Calculated properties

formula; symmetry; case; functional; remark; result
CsCl-type ZrCu; -; -; GGA-PBE; doubtful; "density of states within about 0.2 eV of the Fermi level 1.208 states/eV per atom; largest spin moment on one atom 0.209 μB"
NiCdZnO₃; #44; -; GGA-PBE; -; "density of states within about 0.2 eV of the Fermi level 0.241 states/eV per atom; spin polarisation near the Fermi level -90.46 %; largest spin moment on one atom 1.536 μB"
TaHg₃; #221; -; GGA-PBE; doubtful; "density of states within about 0.2 eV of the Fermi level 0.339 states/eV per atom; mean Fermi velocity 5.960 10⁵ m/s"
copper(II) selenide (CuSe); #186; -; PBE+D3; -; "density of states within about 0.2 eV of the Fermi level 0.813 states/eV per atom; mean Fermi velocity 4.405 10⁵ m/s"
FeMn; #221; -; r²SCAN+rVV10; -; "density of states within about 0.2 eV of the Fermi level 0.836 states/eV per atom; mean Fermi velocity 3.514 10⁵ m/s; spin polarisation near the Fermi level 87.85 %; largest spin moment on one atom 2.985 μB"
La₃In; #194; -3.6% biaxial strain in the (10-10) plane, other dimensions held; GGA-PBEsol; -; "density of states within about 0.2 eV of the Fermi level 1.202 states/eV per atom; mean in-plane stress, positive in tension -4.184 GPa"
Hf₃AlN; #63; +0.75% biaxial strain in the (001) plane; GGA-PBE; -; "density of states within about 0.2 eV of the Fermi level 0.484 states/eV per atom; energy relative to the unstrained cell 1.581 meV/atom; mean in-plane stress, positive in tension 2.058 GPa"
TiNbCN; #160; +3.38% shear strain between [1-100] and [0001]; LAK; -; density of states within about 0.2 eV of the Fermi level 0.337 states/eV per atom
ordered Pd₂Ge₀.₅Sn₀.₅; #187; at 7.5 GPa; LAK; -; density of states within about 0.2 eV of the Fermi level 0.431 states/eV per atom
HgSnN₂; #160; +2.4% uniaxial strain along [11-20], other dimensions held; GGA-PBEsol; -; "density of states within about 0.2 eV of the Fermi level 0.244 states/eV per atom; mean Fermi velocity 1.912 10⁵ m/s; energy relative to the unstrained cell 3.972 meV/atom; uniaxial stress, positive in tension 3.559 GPa"
Co3Ir; Pmm2; +2% biaxial strain in the (001) plane; GGA-PBEsol; -; "density of states within about 0.2 eV of the Fermi level 1.126 states/eV per atom; spin polarisation near the Fermi level -26.99 %; largest spin moment on one atom 1.860 μB"
ordered Hf₀.₂₅Ti₀.₇₅Si; #6; -2.4% uniaxial strain along [001]; GGA-PBE; -; density of states within about 0.2 eV of the Fermi level 0.282 states/eV per atom